AgY2ScC in P4/mmm / r2SCAN+SOC / formation energy -0.4 eV/atom
tetragonal Ga2CoRu in P4/mmm / PBEsol / formation energy -0.3 eV/atom
monoclinic ZnSrSO5 in C2/c / LDA (remark: doubtful: it includes the strain energy of another functional's geometry) / formation energy -1.9 eV/atom
trigonal LaNaTe2 in P-3m1 / PET-OMat-S (machine-learned potential) / formation energy -1.4 eV/atom
monoclinic Zr2Hf2GeSi in C2 / r2SCAN / formation energy -0.8 eV/atom
orthorhombic Ti2SrN3 in Immm / PBEsol / formation energy -1.6 eV/atom
Cs2Pd3Se4 in Fmmm / SevenNet-l3i5 (machine-learned potential) / formation energy -0.8 eV/atom
monoclinic AlGaAs2 in P2/m / LDA (remark: doubtful: it includes the strain energy of another functional's geometry) / formation energy -0.2 eV/atom
monoclinic MnHgSSe in Cm / HSE06 (remark: not the ground state) / formation energy -0.7 eV/atom
MgBeSn2P2As2 in P1 / PET-OMat-S (machine-learned potential) / formation energy -0.2 eV/atom
trigonal BiIn4 in P-3m1 / BEEF-vdW / formation energy 0.0 eV/atom
ScVO4 in P2/c / LDA (remark: doubtful: it includes the strain energy of another functional's geometry) / formation energy -3.2 eV/atom
hexagonal Zn5Sr in P6/mmm / vdW-DF2 / formation energy -0.2 eV/atom
orthorhombic ZnInScSe3 in Cmcm / PET-OMAD-S (machine-learned potential) / formation energy -1.0 eV/atom
A15 Nb3Pt in Pm-3n / SG4 / formation energy -0.4 eV/atom
hexagonal RuNb2N in P-6m2 / LDA / formation energy -0.6 eV/atom